{"compound": "amorphous InGaZnO4 of low density (4.75 g/cm³)", "system": "Ga atom (bonded to 4 O at 1.83 to 1.90 Å), defect-free, quenched sample 8", "method": "DFT-r2SCAN", "remark": "such values missed their lab check; a learned potential made the glass", "C_Q (e²qQ/h) of ⁷¹Ga [MHz]": 18.3, "electric-field-gradient (EFG) asymmetry η": 0.76}
{"compound": "alpha-quartz SiO2", "space_group": "P3221", "system": "Ge on Si's site, net spin 0 μB at charge 0 and 1 μB at charge -1", "method": "DFT-r2SCAN", "remark": "the same atoms are lower as another defect; this method missed its lab check", "transition level ε(0/1-) measured from the VBM [eV]": 6.18, "transition level ε(0/1-) measured down from the CBM [eV]": 0.43}
{"compound": "Ta at the Σ7 (21-30)[0001] symmetric tilt grain boundary in hcp Ru", "system": "substituting for Ru 2.7 Å from the boundary plane, one solute atom per 0.61 nm²", "method": "DFT-r2SCAN", "remark": "this method missed its lab check", "energy change on moving the solute from a substitutional site in bulk Ru to the segregation site [eV]": -0.59}
{"compound": "(001) face of silicon (2×1 structure, rest of the surface covered with H)", "system": "band of the rock of SiH2 bonded to Ge and Si (mixed with the rock of SiH3 bonded to Si; motion of the slab's own bonds; one mode per cell) at the reacting site after the step Si2H6(g) → Si2H5* + H* (at the two atoms of one dimer (bare Si and bare Ge)), 2.4 nm² surface cell", "method": "DFT-PBEsol", "remark": "not checked against measurements; the product may have lower forms; less sure, as it couples to atoms that were held", "infrared intensity per cell for polarization perpendicular to the surface [km/mol]": 1.7}
{"compound": "HfO2(-111) (monoclinic, clean surface)", "system": "C atom (in C2H6N; bonded to 3 H and N; one of 2 alike) of the adsorbed product of the step Hf(NMe2)4 → Hf(NMe2)3* + NMe2*, adsorption density 0.76 nm⁻²", "method": "PBEsol ΔSCF on r²SCAN+rVV10 geometries", "remark": "its lab check passed, but had no case like this; the product may have lower forms", "C 1s BE (vs. E_vac of the adsorbate-free surface, one-point calibration to experiment) [eV]": 289.90}
{"compound": "SrHfO3 (perovskite, 8 f.u. cell, 1 Sc in place of Hf, 1 F in place of O)", "system": "zero-stress geometry in P1, lowest-energy atomic arrangement found, axes chosen so that a_pc ≤ b_pc ≤ c_pc", "method": "DFT (LDA)", "remark": "not checked against measurements", "a [Å]": 4.033, "unit-cell edge length b [Å]": 4.036, "cell length c [Å]": 4.037, "V_cell/Z [Å^3]": 65.69, "avg. ∠M–X–M (X = anion linking MX₆ octahedra) [°]": 155.3, "maximum lattice angle deviation from 90° [°]": 0.4}
{"compound": "decomposition of surface-bound BHCl2 to surface-bound BHCl and chlorine adatom on Mo(111)", "method": "RPBE//rev-vdW-DF2", "remark": "a reactant or product has no intact minimum; further bonds break past the saddle", "E_TS − E_IS, with the adsorbed reactant as initial state [eV]": 0.08, "E_a,app (from the gas-phase reactant) [eV]": -1.55}
{"compound": "amorphous Ta2O5 with 4.7 OH/nm²", "system": "reaction O-H* + Ru(EtCp)2 → O-Ru(EtCp)* + EtCpH (Ru(EtCp)2 = bis(ethylcyclopentadienyl)ruthenium) at a full inhibitor layer of butylphosphonic acid (bound by BuPO3H2 + OH* → PC4H10O3* + H2O; 4.7 per nm²), less one molecule per cell,, surface cell area 1.27 nm²", "method": "optB88-vdW//r²SCAN+rVV10", "remark": "not checked against measurements; one patch of a glass that a learned potential made; the reference layer relaxed to a lower form; the slab has a lower form", "ΔE_r for forming the adsorbed products from the non-interacting reactants [eV]": 1.28}
{"compound": "α-alumina", "space_group": "R-3c", "system": "zirconium on the aluminum site (ZrAl), charge -1, spin 1, about C3 symmetry, nucleus: Al with 6 O at 1.81 to 1.99 Å, 3.63 Å from the atom with the most spin, mean of 3 alike", "method": "DFT-HSE06", "remark": "the isotropic part lacks core polarization", "isotropic hyperfine parameter a for ²⁷Al [MHz]": 11.3, "b(²⁷Al) = (A_∥ − A_iso)/2 [MHz]": 0.61}
{"compound": "SiF3CH3* → SiF2CH3* + F* on the Si-terminated TaSi2(10-12) surface", "method": "rev-vdW-DF2", "remark": "not checked against measurements", "ΔE_rxn (species adsorbed separately) [eV]": 0.05}
{"compound": "gas-phase GaCl2⁺ production via e⁻ + GaCl2(NH2) → GaCl2⁺ + NH2 + 2e⁻", "method": "ωB97M-V//ωB97X-D3(BJ)", "remark": "not checked against measurements", "thermodynamic energy threshold E_thr at 0 K [eV]": 11.80}
{"compound": "Cu_Sc at the Σ5 (210)[001] STGB in L1₂ Al3Sc", "system": "areal solute density 1/1.12 nm⁻²", "method": "RPBE", "remark": "not checked against measurements", "free-surface minus interface segregation energy per solute atom (Rice-Wang, negative = embrittling), with the most stable site on either fracture surface [eV]": 0.12}